First-principles data

- Pb-substituted perovskite BaTiO3 (4 Pb on Ba sites per 8 formula units), SG P42mc, 1 SQS cell, unstressed: r²SCAN+rVV10 (remark: not checked against measurements) effective coordination number (ECoN) of Pb 8.6, maximum Pb displacement from the ideal position 0.44 Å, mean bond distance around Ti 1.934 Å, shortest Ti–X bond (X = any bonded atom) 1.794 Å, effective coordination number (ECoN) of Ti 5, maximum Ti displacement from the ideal position 0.25 Å